reduced-density amorphous InGaZnO4 (ρ = 4.75 g cm⁻³), O atom (bonded to 2 In and 1 Zn at 1.84 to 2.05 Å), pristine, quenched model 1; r2SCAN (remark: such values missed their lab check; a learned potential made the glass); ¹⁷O quadrupolar coupling constant C_Q 4.09 MHz; EFG asymmetry parameter η 0.45